Within DD-r2SCANH with spin-orbit coupling, AlRbO2 [I-42d, #122] is found to have a calculated band gap of 7.82 eV.